{"compound": "one adsorbed Cu atom at a B-type step (triangular microfacet) of Cu(111) with an alternating Cu–Co step edge", "method": "r²SCAN+rVV10", "remark": "this method missed its lab check on metal adatoms; the added element's arrangement is assumed", "adatom adsorption energy at the lower step edge, referenced to the isolated atom (negative if bound) [eV]": -3.960}